Y5PtAu4 (space group P4/mmm) / DFT-PBEsol / lowest optical phonon at the zone centre (negative if imaginary): 32.77 cm⁻¹
Ba₂Au (space group Fd3̄m), (001) slab, 9.9 Å thin film / r²SCAN+SOC / work function: 2.43 eV
GaSF, nanosheet / WC (remark: doubtful) / electron affinity: 3.76 eV
Ir5Ge7 (space group I4mm), neutral Ge-on-Ir antisite (10-fold site), 36-atom cell, Ge-rich / DFT-r2SCAN / formation energy: 0.77 eV